First-principles data

Task: estimate the r2SCAN+rVV10 result for CsAcS<sub>2</sub> (R3m, no. 160) (remark: doubtful).
Answer: harmonic average of the effective mass of holes over crystal directions 1.172 m0

Task: estimate the DFT (LDA) result for a sheet of TaOI2 (C2/m) (2 layers) (remark: doubtful).
Answer: harmonic average of the effective mass of holes over crystal directions 0.966 m0

Q: What does DFT (LDA) give for K<sub>2</sub>NaSbO<sub>4</sub> (I-4, no. 82) (remark: doubtful)?
A: The harmonic average of the effective mass of holes over crystal directions is 8.030 m0.

Task: estimate the rVV10 result for an isolated sheet of GaCl (C2/m, no. 12) (2-layer).
Answer: harmonic average of the effective mass of holes over crystal directions 0.047 m0

Q: What does HISS give for FrCrSe<sub>2</sub> (R-3m, no. 166)?
A: The harmonic average of the effective mass of holes over crystal directions is 0.490 m0 and the maximum spin magnetic moment on a single atom is 3.307 μB.

Q: What does r2SCAN+D3(BJ) give for Pt<sub>2</sub>S<sub>3</sub>Se (C2/m, no. 12) (remark: doubtful)?
A: The harmonic average of the effective mass of holes over crystal directions is 0.888 m0.

Q: What does r2SCAN+rVV10 give for Pb<sub>2</sub>CdS<sub>2</sub>Se (P1, no. 1)?
A: The harmonic average of the effective mass of holes over crystal directions is 0.475 m0.

Task: estimate the DFT-r2SCAN result for Cs<sub>2</sub>PbGe<sub>2</sub>Te<sub>4</sub> (C2/m, no. 12) (remark: doubtful).
Answer: harmonic average of the effective mass of holes over crystal directions 0.664 m0

Task: estimate the PBEsol+D3 result for Li<sub>2</sub>PbS<sub>2</sub>Se (Cmc2<sub>1</sub>, no. 36).
Answer: harmonic average of the effective mass of holes over crystal directions 0.719 m0

Task: estimate the r2SCAN+D3(BJ) result for YClBr<sub>2</sub> (C2/m, no. 12).
Answer: harmonic average of the effective mass of holes over crystal directions 1.481 m0, arithmetic mean of the Voigt and Reuss shear moduli 5.72 GPa, modulus of elasticity (Hill average) 14.64 GPa and Hill-averaged Poisson ratio 0.281

Task: estimate the DFT-r2SCAN result for NaAgIn2Te4 (I-42m).
Answer: harmonic average of the effective mass of holes over crystal directions 0.304 m0

Q: What does LAK give for Cd<sub>4</sub>Se<sub>3</sub>Te (Cm, no. 8)?
A: The harmonic average of the effective mass of holes over crystal directions is 0.316 m0.

Task: estimate the DFT-r2SCAN result for Ag1 As2 Cu1 O4 (P1, #1).
Answer: harmonic average of the effective mass of holes over crystal directions 1.490 m0, arithmetic mean of the Voigt and Reuss shear moduli 16.77 GPa, modulus of elasticity (Hill average) 42.71 GPa and mixing enthalpy with respect to C2 CuAsO<sub>2</sub> and C2 AgAsO<sub>2</sub> 28.78 meV/atom

Task: estimate the DFT-PBEsol result for Mg<sub>2</sub>Hg<sub>2</sub>SeTe<sub>3</sub> (Pm, no. 6).
Answer: harmonic average of the effective mass of holes over crystal directions 0.353 m0, arithmetic mean of the Voigt and Reuss shear moduli 12.34 GPa, modulus of elasticity (Hill average) 33.60 GPa, max. Γ phonon freq. (computed cell) 259.6 cm⁻¹, Hill-averaged Poisson ratio 0.361 and polycrystalline longitudinal elastic wave velocity v<sub>l</sub> 3.110 km/s

Task: estimate the SG4 result for BaPbCu<sub>4</sub>O<sub>4</sub> (I-4m2, no. 119) (remark: doubtful).
Answer: harmonic average of the effective mass of holes over crystal directions 0.927 m0

Task: estimate the HISS result for MgVI<sub>4</sub> (P2/m, no. 10) (remark: doubtful).
Answer: harmonic average of the effective mass of holes over crystal directions 3.280 m0

Q: What does AM05 give for Sr<sub>3</sub>CaS<sub>4</sub> (P4/mmm, no. 123)?
A: The harmonic average of the effective mass of holes over crystal directions is 0.498 m0.

Q: What does DFT (LDA) give for Mn2 O8 S1 Se1 (Amm2, #38)?
A: The harmonic average of the effective mass of holes over crystal directions is 1.192 m0 and the maximum spin magnetic moment on a single atom is 4.794 μB.

Q: What does DFT-PBEsol give for SrAg<sub>2</sub>GeS<sub>4</sub> (Pmn2<sub>1</sub>, no. 31)?
A: The harmonic average of the effective mass of holes over crystal directions is 0.907 m0.

Task: estimate the rev-vdW-DF2 result for a sheet of GeI2 (P63mc) (2 layers).
Answer: harmonic average of the effective mass of holes over crystal directions 1.101 m0

Task: estimate the rev-vdW-DF2 result for a sheet of InGaSe2 (P3m1) (1 layer).
Answer: harmonic average of the effective mass of holes over crystal directions 3.358 m0

Q: What does DFT (LDA) give for an isolated sheet of β-CuI (P-3m1, no. 164) (2-layer)?
A: The harmonic average of the effective mass of holes over crystal directions is 0.566 m0.

Q: What does SCAN give for Tl<sub>2</sub>HfBr<sub>2</sub>I<sub>4</sub> (C2/m, no. 12)?
A: The harmonic average of the effective mass of holes over crystal directions is 1.276 m0.

Task: estimate the DFT-r2SCAN result for Cu<sub>2</sub>HgGeS<sub>3</sub>Se (Cm, no. 8) (remark: doubtful: the gap is so narrow that the bands may be inverted).
Answer: harmonic average of the effective mass of holes over crystal directions 0.370 m0

Q: What does LAK give for Sn<sub>2</sub>BO<sub>3</sub>Br (P321, no. 150)?
A: The harmonic average of the effective mass of holes over crystal directions is 1.154 m0.

Task: estimate the DFT-r2SCAN result for Zn<sub>2</sub>SnS<sub>4</sub> (P-42m, no. 111).
Answer: harmonic average of the effective mass of holes over crystal directions 0.512 m0 and median optical transition energy 6.278 eV

Q: What does r2SCAN+SOC give for Al5P2Sb3 (Imm2)?
A: The harmonic average of the effective mass of holes over crystal directions is 0.310 m0.

Task: estimate the TASK result for SrCaSb (I4/mmm, no. 139).
Answer: harmonic average of the effective mass of holes over crystal directions 4.547 m0

Task: estimate the DFT (LDA) result for TeAsCl (P3m1, no. 156).
Answer: harmonic average of the effective mass of holes over crystal directions 0.753 m0

Task: estimate the DFT-PBEsol result for Cs2AuBr7 (I4/mmm) (remark: doubtful).
Answer: harmonic average of the effective mass of holes over crystal directions 0.393 m0

Q: What does SCAN give for Rb<sub>3</sub>KNa<sub>2</sub>Li<sub>2</sub>Te<sub>4</sub> (Fmm2, no. 42) (remark: doubtful)?
A: The harmonic average of the effective mass of holes over crystal directions is 1.003 m0.

Q: What does TM give for NaIn2I3 (Immm)?
A: The harmonic average of the effective mass of holes over crystal directions is 0.496 m0.